DFT-PBEsol run on ZnS (zinc sulfide) [P63mc], initially P63mc, polymorph 1 finished: calculated smallest direct gap = 2.090 eV [lab value: ZnS (β, F-43m): band gap 3.6 eV (0 K)]
WC run on NaAuC2N2 [R-3], +0.5% biaxial strain in the (0001) plane finished: calculated smallest direct gap = 1.457 eV
DFT-PBE run on MgZnTe2 [P3m1], under biaxial strain of +1.5% in the (11-20) plane finished: calculated smallest direct gap = 1.239 eV
DFT-PBEsol run on NaIO2F2 [Cmcm] finished: calculated smallest direct gap = 4.330 eV